Calculated properties

Compound, Space group, System, Functional, Remark, "Dislocation binding energy for a Fermi level 0.59 eV above the valence band maximum, positive if attractive [eV]", "Dislocation binding energy for a Fermi level 2.27 eV above the valence band maximum, positive if attractive [eV]"
hexagonal silicon carbide, #186, "Ge_Si at the Si core of the vacancy-type Frank partial dislocation, 4H, 1/4[0001] Burgers vector, ⟨11-20⟩ line, (0001) fault, lowest core configuration found, one defect per 12.3 Å of dislocation line", HSE06 on r2SCAN geometries, the same calculation in r2SCAN missed its lab check in Si, 0.62, 0.41